First-principles data

Within PBEsol (partly with r2SCAN force constants) + T-matrix and Boltzmann transport, Al at the C position in 3C-SiC (F-43m) (q = +1, 2 unpaired spins, without phonon-carrier scattering) (remark: the same calculation in r2SCAN missed its lab check on dopants that give free carriers; the defect's scattering is probably a little low; leaves out scattering by the defect's spin or reorientation; may not be converged in the phonon mesh; rough, as its electronic state depends on the k-points; sensitive to a small gap between the defect's levels) is found to have a defect concentration for a 10% reduction in lattice thermal conductivity at 300 K of 1.5e+18 cm⁻³ and a defect concentration for a 50% reduction in lattice thermal conductivity at 300 K of 3.4e+19 cm⁻³.
As on Si's site in beta-Si3N4 (P63/m) (charge +1, no free-carrier scattering, averaged over directions) was studied in HSE06 (partly with r2SCAN force constants) + T-matrix and Boltzmann transport (remark: the same calculation in r2SCAN missed its lab check on dopants that give free carriers; the defect's scattering is probably a little low; this method makes the pure crystal's conductivity far too high; a defect's relative effect may be much too large), where its defect concentration for a 10% reduction in lattice thermal conductivity at 300 K equals 9.8e+18 cm⁻³ and its defect concentration for a 50% reduction in lattice thermal conductivity at 300 K equals 1.4e+20 cm⁻³.
Sc on C's site in C (Fd-3m) (charge +1, no free-carrier scattering) was studied in r2SCAN + T-matrix and Boltzmann transport (remark: this method missed its lab check on dopants that give free carriers; rough, as its electronic state depends on the k-points), where its defect concentration for a 10% reduction in lattice thermal conductivity at 300 K equals 1.2e+18 cm⁻³ and its defect concentration for a 50% reduction in lattice thermal conductivity at 300 K equals 1.6e+19 cm⁻³.